Simulation summary

| formula | space group | system | method | remark | result |
|---|---|---|---|---|---|
| otherwise H-covered Si(110) | - | band of the bend of SiH bonded to three Si (4 modes per cell) at the reacting site after the step Cl* + H* → HCl(g) (at two bonded surface atoms (Ge-Cl and Ge-H)), 1.3 nm² cell | r2SCAN+rVV10 | the product may have lower forms | intensity-weighted band center in the harmonic approximation 626 1/cm; harmonic wavenumber ν̃ of the deuterated analogue (D instead of H) 468 1/cm |
| CH2OH adsorbed on (110)-oriented Mo precovered with ethylbenzene at 1.7 × 10¹⁴ molecules/cm² | - | 1.75 nm² cell, PhEt: ethylbenzene | optB88-vdW//rev-vdW-DF2 | the same calculation in rev-vdW-DF2 missed its lab check on clean surfaces; the search may have missed a lower arrangement of the layer; the clean surface's cell may differ in width | ΔΔE_ads vs. clean surface (positive = weaker binding) 0.12 eV |
| gaseous Se(OEt)2 | - | name: diethoxoselenium | ωB97M-V without VV10//ωB97X-D3(BJ) | - | dipole moment 0.77 D |
| amorphous 2:2:1 indium-gallium-zinc oxide | - | O atom (bonded to 1 In and 2 Ga at 1.85 to 2.15 Å), defect-free, quenched sample 3 | r2SCAN with semicore states | such values missed their lab check; a learned potential made the glass | C_Q(¹⁷O) 4.11 MHz |
| one Ti atom on free-standing monolayer h-BN with a single B vacancy whose 3 rim atoms are replaced by O | - | - | rev-vdW-DF2 on r2SCAN+rVV10 geometries | the same calculation in r2SCAN+rVV10 missed its lab check | Eb at the lowest-energy site, relative to the free atom (positive = bound) 1.68 eV; transition-state energy relative to the isolated atom, for passage through the sheet 0.47 eV; energy of the lowest-energy site referenced to the adatom on the pristine sheet -0.77 eV; energy of the penetration transition state referenced to the adatom on the pristine sheet 1.38 eV |
| the transition state of the gas-phase ligand exchange SiH3N(CH3)2 + Al(N(CH3)2)3 → SiH2(N(CH3)2)2 + AlH(N(CH3)2)2 | - | singlet path | ωB97X-D3(BJ) | - | abs(ν_imag) 126 1/cm; length of the additional N-Al bond between the two reactants 2.00 Å; order of the additional nitrogen-aluminum bond between the two reacting species from Mayer analysis 0.55; length of the additional Si-Al bond between the two reactants 2.58 Å; order of the additional silicon-aluminum bond between the two reacting species from Mayer analysis 0.16; Hirshfeld group charge Q of the atoms originating from the first reactant 0.07 e |
| amorphous 4:2:3 indium-gallium-zinc oxide | - | O atom (bonded to 1 In and 3 Zn; 3.36 Å from the defect) at interstitial H (charge +1; as a hydroxyl; nearest metals Zn at 2.3 Å, Zn at 2.4 Å, Zn at 2.8 Å, In at 2.9 Å and Zn at 2.9 Å) | r²SCAN | such values missed their lab check; a learned potential made the glass | C_Q(¹⁷O) -3.14 MHz; EFG asymmetry parameter η 0.39 |
| SiClCH2CHCH2* → CH2CHCH2* + SiCl* on Si-terminated RhSi(011) (MnP-type, b < a < c) | - | - | harmonic transition-state theory on optB88-vdW//rev-vdW-DF2 | the same calculation in rev-vdW-DF2 missed its lab check on barriers | log10(k1/s⁻¹), forward step, T = 200 °C 7.4; log10(k1/s⁻¹), forward step, T = 300 °C 8.6; log10(k1/s⁻¹), forward step, T = 400 °C 9.4; log10 of the site-normalized backward rate constant in s⁻¹ at unit coverages, 300 °C 9.0 |
| Ga dangling bond (backed by two As and one O) with added H near the interface of Al2O3 on cation-terminated In0.5Ga0.5As(001) | - | 0.4 Å into the In0.5Ga0.5As from interface 1, the upper cation-terminated (001) face of In0.5Ga0.5As against Al2O3 | HSE | one site in one model; a lower structure may be missing; not checked against measurements | energy released on binding a free H atom, with the defect in charge state 0 both before and after 3.06 eV; H binding energy Eb (free-atom reference, EF at the In0.5Ga0.5As VBM, positive = bound) 2.22 eV; E_bind(H) (isolated-atom reference, exothermic positive, EF at midgap of In0.5Ga0.5As) 2.48 eV; Eb vs. free H atom (EF = Ec of In0.5Ga0.5As, > 0 if bound) 2.73 eV |
| two-atom system of uncharged Mn and Xe in free space | - | lowest electronic state found, classical scattering by the repulsive part of the potential, Xe striking Mn at rest, by laboratory energy | scalar-relativistic r2SCAN | not checked against measurements | elastic stopping cross section at 339 eV 655 eV Å²; elastic stopping cross section at 1017 eV 1210 eV Å²; elastic stopping cross section at 3390 eV 2120 eV Å²; elastic stopping cross section at 10170 eV 3340 eV Å² |
| one Ni atom in Cu(111) (substitutional site, top surface layer) | - | - | RPBE on rescaled rev-vdW-DF2 geometries | the same calculation in rev-vdW-DF2 missed its lab check on pure metals | substitution energy relative to bulk Cu and ferromagnetic bulk Ni 0.18 eV; segregation energy E_seg with respect to the same type of site at a depth of 4.1 Å (negative if this site is favoured) 0.23 eV |
| Pca2_1 Hf0.5Zr0.5O2 (111) slab in vacuum (5 cation layers) | - | polar axis c, Hf and Zr in alternate planes, with 1 × (O added as a peroxide) on each face per 45 Å² cell | r2SCAN+rVV10 | not checked against measurements | cation layer 1–2 spacing change vs. bulk (layer 1 at the positive polar face) 1.3 %; cation layer 2–3 spacing change vs. bulk (layer 1 at the positive polar face) 0.5 %; cation layer 3–4 spacing change vs. bulk (layer 1 at the positive polar face) 0.5 %; cation layer 4–5 spacing change vs. bulk (layer 1 at the positive polar face) 0.8 % |
| OH-terminated α-cristobalite SiO2(101), 4.9 single SiOH/nm² | - | reaction O-SiPh(OMe)2* + H2O + H2O → O-SiPh(OH)(OMe)* + MeOH + H2O (co-reactant's ligand exchange; following O-H* + SiPh(OMe)3 → O-SiPh(OMe)2* + MeOH; the grafted Si is bonded to one O of the surface), 1.63 nm² cell | ωB97M-V//r2SCAN+rVV10 | r2SCAN+rVV10 missed its lab check on barriers; a higher saddle may lie on the way | ΔE‡ (from the adsorbed state) 1.23 eV; ETS − E(separated reactants) -0.03 eV; backward barrier from the adsorbed products 0.99 eV; overall reaction barrier, maximum energy rise from any state to a subsequent state, including product desorption 1.34 eV |
| XeF2 on clean Si0.5Ge0.5(100)-p(2×2) with buckled dimers | - | coverage 0.82 per nm², reacted: split into Xe (unbound) and 2 × F (on Si), 2 Xe-F bonds opened | r2SCAN+rVV10 | one random arrangement of the alloy | change in nonlocal dispersion energy on adsorption -0.19 eV |
| reaction Ir(EtCp)(cod)* → Ir(cod)* + (EtCp)* on Ir(111) precovered with 1.2 (EtCp) per nm² | - | 1.61 nm² cell, cod: 1,5-cyclooctadiene | harmonic transition-state theory on r2SCAN+rVV10//rev-vdW-DF2 | the same calculation in rev-vdW-DF2 missed its lab check on clean surfaces' barriers; the barrier may be too high, as the path starts above the reactants' lowest state; the saddle is mainly another motion than the bond's breaking; may be too fast, as any rise to the separated fragments isn't counted | log10(k1/s⁻¹), forward step, T = 200 °C -0.6; log10(k1/s⁻¹), forward step, T = 300 °C 1.7; log10(k1/s⁻¹), forward step, T = 400 °C 3.3 |
| electron-impact fragmentation of HCO gas into the cation CH⁺ and the atomic anion O⁻ | - | - | r2SCAN-D4//ωB97X-D3(BJ) | not checked against measurements | thermochemical threshold at 0 K 17.98 eV |
| anatase TiO2 co-doped with 1 Al and 1 P on Ti sites per 16 formula units | - | lowest arrangement found, stress-free, space group P1, the ideal anatase cell's axes a ≤ b | PBEsol on r2SCAN+rVV10 geometries | not checked against measurements | average a-axis dynamical effective charge of titanium 6.63 e; mean titanium dynamical effective charge along the b axis 5.95 e; mean Z*cc(Ti) 5.32 e; average a-axis dynamical effective charge of aluminum 2.74 e; mean aluminum dynamical effective charge along the b axis 3.80 e; mean Z*cc(Al) 3.74 e |
| AlH(N(CH3)2)2 adsorbed on the mixed Al/Sc termination of Al3Sc(111) | - | - | detailed balance with unit sticking on r2SCAN+rVV10//rev-vdW-DF2 | the same calculation in rev-vdW-DF2 missed its lab check on binding energies | log₁₀ of the desorption rate coefficient in s⁻¹ at 200 °C -4.7; log₁₀ of the desorption rate coefficient in s⁻¹ at 300 °C -0.8; log₁₀ of the desorption rate coefficient in s⁻¹ at 400 °C 2.0 |
| the gas-phase reaction SnCl2(NCMe) → SnCl2 + MeCN | - | NCMe: acetonitrile | PBE0-D3(BJ) | not checked against measurements | ΔH_diss(298 K) of the bond 57.4 kJ/mol; reaction entropy change at 298 K, 1 bar 124 J/(mol K) |
| methyl-terminated OSG (SiCOH) with Me/Si ≈ 0.33 (Si30C10O55H30 cell) | - | reaction Si-O + HCl → Si-Cl + H-O of one molecule with one Si-O bond, at one 1.63 Å bond picked as typical, with the attacked Si bonded to 3 O and 1 C, and the leaving O to 2 Si at an angle of 144° to the bond | r2SCAN+rVV10 | this method missed its lab check on reaction energies; the glass is a bond-switching model | reaction free energy ΔG (T = 25 °C, p = 1 bar for each gas) 1.65 eV; reaction free energy ΔG (T = 400 °C, p = 1 bar for each gas) 2.21 eV; reaction free energy ΔG (T = 900 °C, p = 1 bar for each gas) 2.93 eV |
| gas-phase reaction AlCl3(NH2Me) → AlCl3 + MeNH2 | - | - | ωB97M-V//PBE0-D3(BJ) | this method missed its lab check | ΔH_diss(298 K) of the bond 173.1 kJ/mol; ΔrG (298 K, 1 bar) 127 kJ/mol; ΔrG (500 K, 1 bar) 94 kJ/mol; ΔrG (700 K, 1 bar) 62 kJ/mol |
| H/Co(0001) (θ = 1 ML, fcc hollows) | - | reaction SiMe3(NMe2) → C5H14NSi* + H* (by C-H scission; SiMe3(NMe2) = (dimethylamino)trimethylsilane), 0.84 nm² cell, gas at 10 Pa | transition-state theory on r2SCAN+rVV10 | this method missed its lab check on sticking probabilities; another reaction may be faster | Arrhenius activation energy Ea with the adsorbed state as initial state, T = 250 °C 1.92 eV; log10 of the prefactor of the reaction from the adsorbed state in s⁻¹ at 250 °C 12.7; log10(k/s⁻¹) from the adsorbed state at 250 °C -5.8; log10 of the reactive uptake coefficient at 250 °C -17.3 |
| alpha-Al2O3 | R-3c | Fe substitutional on Al, charge +2, spin 3/2, about C3 symmetry, nucleus: O with 1 Fe at 1.80 Å and 3 Al at 1.93 to 2.13 Å, 1.8 Å from the atom with the most spin, mean of 3 alike | r2SCAN on HSE06 geometries | - | CQ(¹⁷O) -5.04 MHz; integrated spin magnetization in the atom's Voronoi volume 0.130 electrons |
| non-crystalline InGaZnO4 formed by cooling at 270 kelvin per picosecond | - | In atom (bonded to 6 O; 3.64 Å from the defect) at interstitial H (charge -1; as H on metal; nearest metals In at 1.8 Å, In at 1.9 Å, In at 2.6 Å, Zn at 3.2 Å and In at 3.6 Å) | LAK on r2SCAN geometries | such values missed their lab check, which had only other elements; a learned potential made the glass; usually not the lowest form at this charge | ¹¹⁵In C_Q -117 MHz |